With GGA-PBEsol, we obtain for InAlS₃ (#194) a volume of 20.4 A^3/atom. Calculations on an atomically thin sheet of ordered GaTe₀.₅Se₀.₅ (+1% uniaxial strain along a shortest lattice vector) with GGA-PBE (remark: without LO-TO splitting) yield a top zone-centre optical mode of 277 cm-1.